Within r2SCAN meta-GGA, InAuTi2 (space group #123) is found to have a Ti 3d projected DOS at the Fermi level (states/eV per Ti atom) of 0.84, an Au 5d projected DOS at the Fermi level (states/eV per Au atom) of 0.11, an In 5s projected DOS at the Fermi level (states/eV per In atom) of 0.007 and an In 5p projected DOS at the Fermi level (states/eV per In atom) of 0.25.
Y2VPd9 (space group P4/mmm) was studied in r2SCAN meta-GGA, where its Y 4d projected DOS at the Fermi level (states/eV per Y atom) equals 0.21, its V 3d projected DOS at the Fermi level (states/eV per V atom) equals 1.63 and its Pd 4d projected DOS at the Fermi level (states/eV per Pd atom) equals 0.14.
Pd4Ba3Sb4 (space group #47) was studied in r2SCAN+rVV10, where its Ba 5d projected DOS at the Fermi level (states/eV per Ba atom) equals 0.26, its Pd 4d projected DOS at the Fermi level (states/eV per Pd atom) equals 0.17, its Sb 5s projected DOS at the Fermi level (states/eV per Sb atom) equals 0.021 and its Sb 5p projected DOS at the Fermi level (states/eV per Sb atom) equals 0.40.
Within r2SCAN meta-GGA, PdY3 (space group #62) is found to have an Y 4d projected DOS at the Fermi level (states/eV per Y atom) of 0.98 and a Pd 4d projected DOS at the Fermi level (states/eV per Pd atom) of 0.10.
BaPt2GeSb (space group P21/m) was studied in r2SCAN meta-GGA, where its Ba 5d projected DOS at the Fermi level (states/eV per Ba atom) equals 0.45, its Pt 5d projected DOS at the Fermi level (states/eV per Pt atom) equals 0.30, its Ge 4s projected DOS at the Fermi level (states/eV per Ge atom) equals 0.041, its Ge 4p projected DOS at the Fermi level (states/eV per Ge atom) equals 0.41, its Sb 5s projected DOS at the Fermi level (states/eV per Sb atom) equals 0.028 and its Sb 5p projected DOS at the Fermi level (states/eV per Sb atom) equals 0.51.
Within r2SCAN meta-GGA, BaPd4In6 (space group I-42m) is found to have a Ba 5d projected DOS at the Fermi level (states/eV per Ba atom) of 0.71, a Pd 4d projected DOS at the Fermi level (states/eV per Pd atom) of 0.21, an In 5s projected DOS at the Fermi level (states/eV per In atom) of 0.068 and an In 5p projected DOS at the Fermi level (states/eV per In atom) of 0.64.
Al2Ni6Tb3 (space group #229) was studied in r2SCAN meta-GGA, where its Tb 5d projected DOS at the Fermi level (states/eV per Tb atom) equals 0.73, its Ni 3d projected DOS at the Fermi level (states/eV per Ni atom) equals 0.36 and its Al 3p projected DOS at the Fermi level (states/eV per Al atom) equals 0.57.
YMg14Nb (space group Amm2) was studied in r2SCAN meta-GGA, where its Y 4d projected DOS at the Fermi level (states/eV per Y atom) equals 1.27 and its Nb 4d projected DOS at the Fermi level (states/eV per Nb atom) equals 1.03.
Within r2SCAN meta-GGA, Y8IrIn3 (space group P63mc) is found to have an Y 4d projected DOS at the Fermi level (states/eV per Y atom) of 0.096, an Ir 5d projected DOS at the Fermi level (states/eV per Ir atom) of 0.024, an In 5s projected DOS at the Fermi level (states/eV per In atom) of 0.003 and an In 5p projected DOS at the Fermi level (states/eV per In atom) of 0.042.
NiAl (space group Pmmn) was studied in r2SCAN meta-GGA, where its Ni 3d projected DOS at the Fermi level (states/eV per Ni atom) equals 0.52 and its Al 3p projected DOS at the Fermi level (states/eV per Al atom) equals 0.27.
Within r2SCAN meta-GGA, YbBeH4 (space group C2/c) is found to have an Yb 5d projected DOS at the Fermi level (states/eV per Yb atom) of 0.021, an Yb 4f projected DOS at the Fermi level (states/eV per Yb atom) of 0.55 and a H 1s projected DOS at the Fermi level (states/eV per H atom) of 0.003.
Within r2SCAN meta-GGA, Y6PSe2S3 (space group #12) is found to have an Y 4d projected DOS at the Fermi level (states/eV per Y atom) of 0.62, a P 3p projected DOS at the Fermi level (states/eV per P atom) of 0.076, a Se 4p projected DOS at the Fermi level (states/eV per Se atom) of 0.073 and a S 3p projected DOS at the Fermi level (states/eV per S atom) of 0.053.
In2ZnMg8 (space group #71) was studied in r2SCAN meta-GGA, where its Zn 3d projected DOS at the Fermi level (states/eV per Zn atom) equals 0.004, its In 5s projected DOS at the Fermi level (states/eV per In atom) equals 0.054 and its In 5p projected DOS at the Fermi level (states/eV per In atom) equals 0.51.
Sn2PdNiSr (space group #119) was studied in r2SCAN meta-GGA, where its Sr 4d projected DOS at the Fermi level (states/eV per Sr atom) equals 0.48, its Ni 3d projected DOS at the Fermi level (states/eV per Ni atom) equals 0.79, its Pd 4d projected DOS at the Fermi level (states/eV per Pd atom) equals 0.28, its Sn 5s projected DOS at the Fermi level (states/eV per Sn atom) equals 0.053 and its Sn 5p projected DOS at the Fermi level (states/eV per Sn atom) equals 0.50.
Within r2SCAN meta-GGA, AlMg2 (space group #63) is found to have an Al 3p projected DOS at the Fermi level (states/eV per Al atom) of 0.44.
Sn3In12Sb (space group #123) was studied in r2SCAN meta-GGA, where its In 5s projected DOS at the Fermi level (states/eV per In atom) equals 0.13, its In 5p projected DOS at the Fermi level (states/eV per In atom) equals 0.28, its Sn 5s projected DOS at the Fermi level (states/eV per Sn atom) equals 0.073, its Sn 5p projected DOS at the Fermi level (states/eV per Sn atom) equals 0.45, its Sb 5s projected DOS at the Fermi level (states/eV per Sb atom) equals 0.057 and its Sb 5p projected DOS at the Fermi level (states/eV per Sb atom) equals 0.58.
SnGa5In5 (space group #187) was studied in r2SCAN meta-GGA, where its In 5s projected DOS at the Fermi level (states/eV per In atom) equals 0.13, its In 5p projected DOS at the Fermi level (states/eV per In atom) equals 0.30, its Ga 4s projected DOS at the Fermi level (states/eV per Ga atom) equals 0.11, its Ga 4p projected DOS at the Fermi level (states/eV per Ga atom) equals 0.29, its Sn 5s projected DOS at the Fermi level (states/eV per Sn atom) equals 0.10 and its Sn 5p projected DOS at the Fermi level (states/eV per Sn atom) equals 0.42.
HfScCS (space group #164) was studied in r2SCAN meta-GGA, where its Sc 3d projected DOS at the Fermi level (states/eV per Sc atom) equals 0.49, its Hf 5d projected DOS at the Fermi level (states/eV per Hf atom) equals 0.28, its C 2p projected DOS at the Fermi level (states/eV per C atom) equals 0.031 and its S 3p projected DOS at the Fermi level (states/eV per S atom) equals 0.031.
InZn4Mg (space group #216) was studied in r2SCAN meta-GGA, where its Zn 3d projected DOS at the Fermi level (states/eV per Zn atom) equals 0.011, its In 5s projected DOS at the Fermi level (states/eV per In atom) equals 0.16 and its In 5p projected DOS at the Fermi level (states/eV per In atom) equals 0.32.
Within r2SCAN meta-GGA, Fe3Mn3Ge2 (space group #187) is found to have a Mn 3d projected DOS at the Fermi level (states/eV per Mn atom) of 0.65, a Fe 3d projected DOS at the Fermi level (states/eV per Fe atom) of 0.57, a Ge 4s projected DOS at the Fermi level (states/eV per Ge atom) of 0.022 and a Ge 4p projected DOS at the Fermi level (states/eV per Ge atom) of 0.22.
Within r2SCAN meta-GGA, BaCu2As2 (space group I4/mmm) is found to have a Ba 5d projected DOS at the Fermi level (states/eV per Ba atom) of 0.32, a Cu 3d projected DOS at the Fermi level (states/eV per Cu atom) of 0.24, an As 4s projected DOS at the Fermi level (states/eV per As atom) of 0.021 and an As 4p projected DOS at the Fermi level (states/eV per As atom) of 0.71.
Bi4AgPt3Ba2 (space group #115) was studied in r2SCAN+rVV10, where its Ba 5d projected DOS at the Fermi level (states/eV per Ba atom) equals 0.34, its Pt 5d projected DOS at the Fermi level (states/eV per Pt atom) equals 0.32, its Ag 4d projected DOS at the Fermi level (states/eV per Ag atom) equals 0.061, its Bi 6s projected DOS at the Fermi level (states/eV per Bi atom) equals 0.043 and its Bi 6p projected DOS at the Fermi level (states/eV per Bi atom) equals 0.48.
InRh5Mg2B2 (space group #127) was studied in r2SCAN meta-GGA, where its Rh 4d projected DOS at the Fermi level (states/eV per Rh atom) equals 0.34, its In 5s projected DOS at the Fermi level (states/eV per In atom) equals 0.015, its In 5p projected DOS at the Fermi level (states/eV per In atom) equals 0.22 and its B 2p projected DOS at the Fermi level (states/eV per B atom) equals 0.15.
Sn2AuAgLa2 (space group #156) was studied in r2SCAN meta-GGA, where its La 5d projected DOS at the Fermi level (states/eV per La atom) equals 0.16, its La 4f projected DOS at the Fermi level (states/eV per La atom) equals 0.012, its Ag 4d projected DOS at the Fermi level (states/eV per Ag atom) equals 0.010, its Au 5d projected DOS at the Fermi level (states/eV per Au atom) equals 0.016, its Sn 5s projected DOS at the Fermi level (states/eV per Sn atom) equals 0.001 and its Sn 5p projected DOS at the Fermi level (states/eV per Sn atom) equals 0.034.